DFT results

a mean-field microkinetic model on rev-vdW-DF2 (worse than guessing on published processes) predicts that thermal ALD of RuSi on Ru/Si-terminated CsCl-type RuSi(110) from Ru(tmm)(CO)3, then SiCl4, then H2 (doses: 10 Pa for 2 s then 100 Pa for 10 s then 100 Pa for 10 s, with 5 s purges, tmm: trimethylenemethane) (remark: this model missed its lab check; the model has no sink for the precursor's carbon, so any that stays limits growth; some by-products' volatility is assumed; no growth of RuSi; that may be false, as this functional puts deposition too far uphill) has a net number of Ru atoms deposited per unit area per cycle at 300 °C of 0.020 atoms/nm², a net number of Si atoms deposited per unit area per cycle at 300 °C of 0.030 atoms/nm², a net number of Ru atoms deposited per unit area per cycle at 400 °C of 0.062 atoms/nm² and a net number of Si atoms deposited per unit area per cycle at 400 °C of 0.078 atoms/nm².

a mean-field microkinetic model on rev-vdW-DF2 (worse than guessing on published processes) predicts that thermal ALD of Ru on Ru(0001) from Ru(CO)5, then O2 (doses: 10 Pa for 2 s then 100 Pa for 10 s, with 5 s purges) (remark: this model missed its lab check; the model has no sink for the precursor's carbon, so any that stays limits growth; unlimited, CVD-like growth from an endless supply of gas, with solid C favoured) has a net number of Ru atoms deposited per unit area per cycle at 200 °C of 2000 atoms/nm², a net number of Ru atoms deposited per unit area per cycle at 300 °C of 130000 atoms/nm² and a net number of Ru atoms deposited per unit area per cycle at 400 °C of 130000 atoms/nm².